DFT results

With DFT-HSE06, we obtain for CaAuAs [P-6m2] (+4.5% [1-100] uniaxial strain, lateral dimensions fixed) an electronic DOS in a window of about ±0.2 eV centered on the Fermi energy of 0.159 states/eV per atom, a mean carrier speed at the Fermi energy of 4.137 10⁵ m/s, a strain energy per atom of 19.25 meV/atom and a uniaxial stress σ (positive in tension) of 5.608 GPa.
With DFT-HSE06, we obtain for LaZn2P2 [I4/mmm] an electronic DOS in a window of about ±0.2 eV centered on the Fermi energy of 0.235 states/eV per atom, a Hill-averaged shear modulus GH of 43.93 GPa, an aggregate Young's modulus Y (VRH) of 111.8 GPa, a c11 of 178.6 GPa, a c12 of 46.10 GPa and a c13 of 36.79 GPa.
Calculations on CoMo3 [Immm] (-0.5% uniaxial strain along [001]) with HISS yield an electronic DOS in a window of about ±0.2 eV centered on the Fermi energy of 0.476 states/eV per atom, a spin polarization ratio near the Fermi energy of -0.71 % and a largest on-site spin moment of 2.083 μ_B.
With DFT-PBEsol, we obtain for PtAg [R-3m] (with the lattice vectors of PtPd) an electronic DOS in a window of about ±0.2 eV centered on the Fermi energy of 0.373 states/eV per atom and a mean carrier speed at the Fermi energy of 8.667 10⁵ m/s.
With rev-vdW-DF2, we obtain for Ti3SbGa2N2 [P3m1] an electronic DOS in a window of about ±0.2 eV centered on the Fermi energy of 0.538 states/eV per atom.
Calculations on Sr2Pd [I4/mmm] with r2SCAN-L yield an electronic DOS in a window of about ±0.2 eV centered on the Fermi energy of 0.590 states/eV per atom and a mean carrier speed at the Fermi energy of 4.157 10⁵ m/s.
With DFT-HSE06, we obtain for BaMgGa [P4/nmm] an electronic DOS in a window of about ±0.2 eV centered on the Fermi energy of 0.670 states/eV per atom.
With HSE12s, we obtain for Sc4SnC2Sb [P-6m2] an electronic DOS in a window of about ±0.2 eV centered on the Fermi energy of 0.282 states/eV per atom.
Calculations on In4AlN2Sb3 [R3m] with DFT-r2SCAN yield an electronic DOS in a window of about ±0.2 eV centered on the Fermi energy of 0.205 states/eV per atom.
With optB88-vdW, we obtain for TiV2Mo [Fm-3m] an electronic DOS in a window of about ±0.2 eV centered on the Fermi energy of 1.800 states/eV per atom and a mean carrier speed at the Fermi energy of 3.543 10⁵ m/s.
With DFT-HSE06, we obtain for Sc4In2N [I4/mmm] an electronic DOS in a window of about ±0.2 eV centered on the Fermi energy of 0.458 states/eV per atom.
With BEEF-vdW, we obtain for Ti2CAs [P63/mmc] an electronic DOS in a window of about ±0.2 eV centered on the Fermi energy of 0.626 states/eV per atom.